DFT results

crystal; space group; system; method; remark; result
YNi₂Ge₂; P4/nmm; using the YPt₂Ge₂ cell parameters; r2SCAN; -; N(E) within ~0.2 eV of EF 0.624 states/eV per atom
Zr₂Ir₂Al₃Ga; Cm; +2% (010) biaxial strain; mBEEF; -; N(E) within ~0.2 eV of EF 0.426 states/eV per atom
HfPdNi₂Si₄; Pm; -; r2SCAN; -; N(E) within ~0.2 eV of EF 0.415 states/eV per atom
Co₂Pd₂Cu; I4mm; -; PBEsol; -; "N(E) within ~0.2 eV of EF 0.820 states/eV per atom; spin polarization near the Fermi level -53.20 %; largest atomic spin magnetic moment 1.824 Bohr magnetons"
L11 PtCu; R3̄m; -; HSE06; -; "N(E) within ~0.2 eV of EF 0.262 states/eV per atom; average electron speed at the Fermi level 11.67 10⁵ m/s"
TiMo₂S₂Se₄; P3m1; uniaxial strain ∥ [11̄00]: -2%; rev-vdW-DF2; -; "N(E) within ~0.2 eV of EF 0.262 states/eV per atom; energy difference ΔE with respect to the unstrained lattice 4.028 meV per atom; σ_uniaxial (tensile > 0) -3.111 GPa"
B33 CuZr; -; -; PBEsol; -; "N(E) within ~0.2 eV of EF 0.967 states/eV per atom; average electron speed at the Fermi level 2.349 10⁵ m/s; energy per atom referenced to the Cm structure 5.84 meV per atom"
CuTa₂Sb₃; P4̄m2; -; SCAN+rVV10; -; N(E) within ~0.2 eV of EF 0.507 states/eV per atom
Sc6RuSe2; P-62m; on the lattice of Sc6RuTe2; SCAN; -; N(E) within ~0.2 eV of EF 1.008 states/eV per atom
VCr2InB4; Pmmm; -; r2SCAN+rVV10; -; N(E) within ~0.2 eV of EF 0.484 states/eV per atom
Hf₂ZrCo₃; P4/mmm; -; PBEsol; -; "N(E) within ~0.2 eV of EF 1.078 states/eV per atom; spin polarization near the Fermi level -15.02 %; largest atomic spin magnetic moment 0.550 Bohr magnetons; E_MAE (easy axis > 0) -0.020 meV per atom; magnetocrystalline anisotropy energy density (positive for an easy axis) -0.214 MJ/m³; orbital part of the moment on the most strongly magnetic element 0.032 Bohr magnetons"
Ti₂W₂Co₂NiPt; Cmmm; -1% (001) biaxial strain; mBEEF; -; N(E) within ~0.2 eV of EF 0.879 states/eV per atom
Pb₃SiC₆; R3m; -; rev-vdW-DF2; -; N(E) within ~0.2 eV of EF 0.315 states/eV per atom
Cd₈GaSi; P1; using the In₈GaSi cell parameters; PBEsol; -; N(E) within ~0.2 eV of EF 0.389 states/eV per atom
Ta3W2Nb3; Imm2; at 4 GPa; SCAN; -; N(E) within ~0.2 eV of EF 1.022 states/eV per atom
Ca₂Au₃Ga; R3̄m; using the Ca₂Pd₃Ga cell parameters; BEEF-vdW; -; N(E) within ~0.2 eV of EF 0.446 states/eV per atom
Ba3GeAlSn2; Imm2; -1.5% uniaxial strain along [100]; HISS; -; "N(E) within ~0.2 eV of EF 0.459 states/eV per atom; energy difference ΔE with respect to the unstrained lattice 1.620 meV per atom; σ_uniaxial (tensile > 0) -0.962 GPa"
hcp Cd; P63/mmc; -; r2SCAN; doubtful; "N(E) within ~0.2 eV of EF 0.260 states/eV per atom; average electron speed at the Fermi level 12.67 10⁵ m/s"
ZrTiGeSi₃; C2; uniaxial [001] strain of +3.6%, laterally clamped; PBEsol; -; "N(E) within ~0.2 eV of EF 0.379 states/eV per atom; energy difference ΔE with respect to the unstrained lattice 18.50 meV per atom; σ_uniaxial (tensile > 0) 10.61 GPa"
β-molybdenum monoboride; Cmcm; uniaxial strain ∥ [010]: +0.8%; r2SCAN; doubtful: the k-mesh, or the interpolation on it, may be too coarse; "N(E) within ~0.2 eV of EF 0.438 states/eV per atom; average electron speed at the Fermi level 5.921 10⁵ m/s"
KCu₄As₃; P4/mmm; -; optPBE-vdW; -; N(E) within ~0.2 eV of EF 0.520 states/eV per atom
SrCa3Cu4; P3m1; -1% uniaxial strain along [1-100]; BEEF-vdW; -; N(E) within ~0.2 eV of EF 0.561 states/eV per atom
Ca₂Ir₄GaSi₃; P4̄m2; -; r2SCAN; -; "N(E) within ~0.2 eV of EF 0.367 states/eV per atom; polycrystalline shear modulus in the Voigt-Reuss-Hill approximation 57.83 GPa; Hill Young's modulus EH 155.1 GPa; single-crystal elastic constant C11 233.6 GPa; single-crystal elastic constant C12 122.3 GPa; single-crystal elastic constant C13 129.7 GPa"
Ti₃Si₄Ge₂; C2; -; r2SCAN; -; N(E) within ~0.2 eV of EF 0.382 states/eV per atom